At the PBEsol in Quantum ESPRESSO on r2SCAN+rVV10 geometries level, the LaNiO₃(001)/Pca2_1-HfO₂(001)/LaNiO₃(001) heterostructure in short circuit with NiO₂ electrode termination at both interfaces (film of 8 cation planes, cubic perovskite LaNiO₃ strained to match the film, sharp interfaces with a single domain, polarization referenced to cubic fluorite) (remark: the same calculation in HSE06 missed its lab check; the electrode is strained by up to 6.6%; an electrode reconstructed; sensitive to spin; a band edge is near the Fermi level in r2SCAN+rVV10, so carriers may spill into the film) shows an electron injection barrier at the electrode from which the polarization points away of 4.24 eV, an EC − EF at the interface that the polarisation points towards of 4.23 eV, a Schottky barrier for holes ΦBp (P away from the contact) of 0.15 eV and a hole Schottky barrier height with polarization pointing toward the interface of 0.17 eV.